Computed values

At the rVV10 level, Mo₃TiS₅Se₃ (P3m1) shows a DOS within ~0.4 eV of E_F of 0.195 states/eV per atom.
At the PBE level, Co3Ni2Si10 (Immm) (-3% biaxial strain in the (100) plane) (remark: doubtful: the k-mesh, or the interpolation on it, may be too coarse) shows a DOS within ~0.4 eV of E_F of 0.215 states/eV per atom.
At the LAK level, HfNb₃O₈ (C222) shows a DOS within ~0.4 eV of E_F of 0.427 states/eV per atom.
According to PBE, Ba₃ZrRuSnO₉ (Amm2) has a DOS within ~0.4 eV of E_F of 0.205 states/eV per atom and a spin polarisation of the electronic states near the Fermi level of -51.53 %.
At the LDA level, Mo3ReS5Se3 (P3m1) (+2.4% uniaxial strain along [11-20]) shows a DOS within ~0.4 eV of E_F of 0.316 states/eV per atom.
At the MS2 level, ZrTa₃Nb₄N₈ (P3m1) (P = 12 GPa) shows a DOS within ~0.4 eV of E_F of 0.214 states/eV per atom.
According to r2SCAN+rVV10, V3AlC2 (P63/mmc) (on the lattice of Mo3AlC2) has a DOS within ~0.4 eV of E_F of 0.649 states/eV per atom.
At the PBEsol level, Ru₃Cu₂NiAl₆ (Cmmm) (-3.6% [010] uniaxial strain) shows a DOS within ~0.4 eV of E_F of 0.323 states/eV per atom, an energy difference ΔE with respect to the unstrained lattice of 15.81 meV atom⁻¹ and a uniaxial stress (+ tensile, − compressive) of -10.76 GPa.
According to LDA, Hf2CN (P4/mmm) has a DOS within ~0.4 eV of E_F of 0.213 states/eV per atom.
According to r2SCAN, Ir₃CuAl₁₂ (Pmm2) (P = 5 GPa) has a DOS within ~0.4 eV of E_F of 0.218 states/eV per atom.
At the LAK level, Ta₄RuAl₁₁ (C222) shows a DOS within ~0.4 eV of E_F of 0.366 states/eV per atom.
At the LDA level, W₃HfSe₆Te₂ (P3m1) shows a DOS within ~0.4 eV of E_F of 0.143 states/eV per atom.
At the PBE level, Ta2Nb3TiC6 (Pm) shows a DOS within ~0.4 eV of E_F of 0.343 states/eV per atom.
According to optB88-vdW, W₂MoReSe₈ (Pm) has a DOS within ~0.4 eV of E_F of 0.321 states/eV per atom.
At the PBE level, Co2SiO4 (Fd-3m) (at 12 GPa) shows a DOS within ~0.4 eV of E_F of 0.565 states/eV per atom, a spin polarisation of the electronic states near the Fermi level of -95.88 % and a highest spin moment of any atom of 2.583 Bohr magnetons. Measurements on Co2SiO4 (Pnma) at ambient pressure find an ordered moment of 3.9 μB (for Co, 4.2 K, Co1 (4a) site, neutron diffraction).
According to LDA, VSe₂ (P3̄m1) (+2.25% isotropic strain within the (0001) plane) has a DOS within ~0.4 eV of E_F of 0.689 states/eV per atom and a highest spin moment of any atom of 0.621 Bohr magnetons.